Computed values

crystal, symmetry, case, theory, result
monoclinic Sn2TeSe6, C2/m, "N_Se, site 4i at 0.17 0 0.09", r2SCAN+rVV10 with HSE06 band edges, (0/-) CTL above the VBM 0.01 eV; (0/-) CTL below the CBM 0.58 eV
Sr3B6O11F2, P21, "B vacancy, site 2a at 0.1 0.86 0.94", r2SCAN with HSE06 band edges, (0/2-) CTL above the VBM 2.52 eV; (0/2-) CTL below the CBM 4.73 eV